Computed values

Within WC, TaWS$_2$Se$_2$ (P3m1) (+1.5% equibiaxial strain in (0001)) is found to have a calculated E$_{gap}$ of 0.00 eV.